## Ba3PdO (barium palladium oxide) (Pnma), (001) surface
r2SCAN+rVV10 results
γ_surf: 0.51 J/m2